Simulation summary

Calculations on LaHg2 (P6/mmm, hexagonal) with PBEsol yield a computed VBM–CBM gap of 0.00 eV.